First-principles data

crystal	symmetry	system	functional	remark	result
w-boron nitride	-	+2.4% strain along [11-20], no Poisson relaxation	DFT (r2SCAN)	-	average nearest-neighbor distance 1.565 Å; minimum first-shell distance around B 1.565 Å; distance from boron to the furthest atom in its first coordination sphere 1.586 Å
YAgOSe	P4/nmm, No. 129	in the LaAgOSe lattice	hybrid DFT (HSE06)	-	average nearest-neighbor distance 2.558 Å; average Y-site bond length (4 nearest neighbors) 2.295 Å
Mg2SeTe	P3m1	+6.75% shear strain between [0001] and [1-100]	DFT (r2SCAN)	-	average nearest-neighbor distance 2.627 Å; minimum first-shell distance around Mg 2.573 Å; distance from magnesium to the furthest atom in its first coordination sphere 2.806 Å
HfIr2Ga	I4/mmm, No. 139	-2.4% biaxial (001) strain at constant perpendicular cell length	DFT (r2SCAN)	-	average nearest-neighbor distance 2.708 Å; minimum first-shell distance around Hf 2.708 Å; distance from hafnium to the furthest atom in its first coordination sphere 2.890 Å
Rb3CdH5	I4/mcm, No. 140	in the Cs3CdH5 lattice	DFT (r2SCAN)	-	average nearest-neighbor distance 2.404 Å; mean first-shell distance at the Rb site 3.288 Å
SrSeO4	I41/a	-2.25% biaxial strain in the (001) plane, other dimensions held	DFT (r2SCAN)	-	average nearest-neighbor distance 1.791 Å; minimum first-shell distance around Se 1.641 Å; distance from selenium to the furthest atom in its first coordination sphere 1.641 Å
Mn3NiAs	P-4m2, No. 115	in the Mn3PtAs lattice	DFT-PBEsol	-	average nearest-neighbor distance 2.422 Å; average Ni-site bond length (8 nearest neighbors) 2.611 Å
ordered Hg0.25Mg0.75Te	Amm2, No. 38	+2% strain along [001], no Poisson relaxation	DFT (r2SCAN)	-	average nearest-neighbor distance 2.822 Å; minimum first-shell distance around Hg 2.863 Å; distance from mercury to the furthest atom in its first coordination sphere 2.870 Å
ordered Sn0.25Si0.25Ge0.5	Fmm2, No. 42	+4.5% biaxial (010) strain at constant perpendicular cell length	DFT (r2SCAN)	-	average nearest-neighbor distance 2.529 Å; minimum first-shell distance around Si 2.485 Å; distance from silicon to the furthest atom in its first coordination sphere 2.663 Å
Ga3AlN4	P-43m	+1.6% uniaxial strain along [001], other dimensions held	DFT (r2SCAN)	-	average nearest-neighbor distance 1.925 Å; minimum first-shell distance around N 1.902 Å; distance from nitrogen to the furthest atom in its first coordination sphere 1.962 Å
Mg3Zr2	R-3m	+3% biaxial strain in the (0001) plane, other dimensions held	DFT (r2SCAN)	-	average nearest-neighbor distance 3.178 Å; minimum first-shell distance around Mg 3.239 Å; distance from magnesium to the furthest atom in its first coordination sphere 3.323 Å
Ba2LuVO6	Fm-3m	on the lattice of Ba2ScVO6	DFT (r2SCAN)	-	average nearest-neighbor distance 2.096 Å; average Lu-site bond length (6 nearest neighbors) 2.158 Å
Y2PtCu	Amm2, No. 38	in the La2PtCu lattice	DFT-PBEsol	-	average nearest-neighbor distance 2.865 Å; average Y-site bond length (7 nearest neighbors) 3.069 Å
LuSbSe	I4/mmm, No. 139	in the ScSbSe lattice	DFT-PBEsol	-	average nearest-neighbor distance 2.782 Å; average Lu-site bond length (9 nearest neighbors) 3.018 Å
Be2Cd2ZnHgS6	Cm, No. 8	shear strain of +1.5% between the [100] and [010] directions	DFT (r2SCAN)	-	average nearest-neighbor distance 2.279 Å; minimum first-shell distance around Cd 2.475 Å; distance from cadmium to the furthest atom in its first coordination sphere 2.535 Å
cadmium telluride	-	shear strain of +0.75% between the [110] and [001] directions	DFT (r2SCAN)	-	average nearest-neighbor distance 2.838 Å; minimum first-shell distance around Te 2.838 Å; distance from tellurium to the furthest atom in its first coordination sphere 2.842 Å
t-hafnia	-	+3% biaxial (110) strain at constant perpendicular cell length	DFT (r2SCAN)	-	average nearest-neighbor distance 2.056 Å; minimum first-shell distance around Hf 2.056 Å; distance from hafnium to the furthest atom in its first coordination sphere 2.471 Å
Cd7S2Se2Te3	R3m, No. 160	in the Hg7S2Se2Te3 lattice	DFT-PBEsol	-	average nearest-neighbor distance 2.648 Å; average Cd-site bond length (4 nearest neighbors) 2.700 Å
ZrV2CN2	Imm2, No. 44	in the ZrNb2CN2 lattice	DFT (r2SCAN)	-	average nearest-neighbor distance 2.132 Å; average V-site bond length (6 nearest neighbors) 2.235 Å
Hf2CO	P4/nmm, No. 129	in the Hf2CN lattice	DFT (r2SCAN)	-	average nearest-neighbor distance 2.239 Å; average O-site bond length (6 nearest neighbors) 2.309 Å
VMoN	P4/nmm, No. 129	in the TaMoN lattice	DFT (r2SCAN)	-	average nearest-neighbor distance 2.116 Å; average V-site bond length (5 nearest neighbors) 2.183 Å
3R-MoSe2	R3m	-2.4% uniaxial strain along [0001], other dimensions held	r2SCAN+D3(BJ)	-	average nearest-neighbor distance 2.523 Å; minimum first-shell distance around Se 2.523 Å; distance from selenium to the furthest atom in its first coordination sphere 2.524 Å
Li2GaScO4	I-4	on the lattice of Li2GaAlO4	hybrid DFT (HSE06)	-	average nearest-neighbor distance 1.860 Å; average Sc-site bond length (4 nearest neighbors) 1.946 Å
cristobalite-type aluminium phosphate	I-4, No. 82	+2.25% strain along [100], no Poisson relaxation	hybrid DFT (HSE06)	doubtful: two programs disagree under PBEsol	average nearest-neighbor distance 1.554 Å; minimum first-shell distance around P 1.517 Å
Ba5AsP7	Cm, No. 8	in the Ca5AsP7 lattice	DFT (r2SCAN)	-	average nearest-neighbor distance 2.438 Å; mean first-shell distance at the Ba site 3.089 Å
ScAlRh2	Fm-3m, No. 225	in the ScZrRh2 lattice	DFT (r2SCAN)	-	average nearest-neighbor distance 2.814 Å; average Al-site bond length (8 nearest neighbors) 2.814 Å
InGe2Te3	P-3m1, No. 164	in the InSn2Te3 lattice	DFT-PBEsol	-	average nearest-neighbor distance 3.090 Å; average Ge-site bond length (6 nearest neighbors) 3.075 Å
TiTaNb2Mo4	R-3m, No. 166	in the TiTaW2Mo4 lattice	DFT (r2SCAN)	-	average nearest-neighbor distance 2.730 Å; average Nb-site bond length (8 nearest neighbors) 2.744 Å
Mn2CoGe	F-43m, No. 216	-3% biaxial (001) strain at constant perpendicular cell length	DFT (r2SCAN)	doubtful: the run may have ended in a false, metastable or unconverged electronic or spin state	average nearest-neighbor distance 2.526 Å
RuPt	Pmma, No. 51	in the FePt lattice	DFT (r2SCAN)	-	average nearest-neighbor distance 2.651 Å; average Ru-site bond length (12 nearest neighbors) 2.694 Å
SnCdSe2	Pmmn, No. 59	in the SnZnSe2 lattice	r2SCAN+rVV10	-	average nearest-neighbor distance 2.693 Å; average Cd-site bond length (4 nearest neighbors) 2.693 Å
wurtzite gallium arsenide	-	shear strain of +4.5% between the [0001] and [11-20] directions	hybrid DFT (HSE06)	-	average nearest-neighbor distance 2.447 Å; minimum first-shell distance around Ga 2.447 Å; distance from gallium to the furthest atom in its first coordination sphere 2.471 Å